DFT results

Pt6AgIn8 (R-3) by r2SCAN meta-GGA => ρ × λ (worst axis) 19.6 ×10⁻¹⁶ Ω m²